Simulation summary

At the r2SCAN+rVV10 level, the reaction H(g) + Cl* → HCl(g) (abstraction by a radical) at a surface Ge atom next to Si on (2×1) phase of Cl-covered Si(001) (2.36 nm² simulation cell) (remark: this method missed its lab check on barriers) shows an activation barrier (from the adsorbed state) of 0.07 eV, a transition-state energy (relative to the separated reactants) of 0.00 eV, a reverse barrier (from the adsorbed products) of 1.02 eV and an overall barrier (largest rise from any state to a later one, desorption included) of 0.13 eV.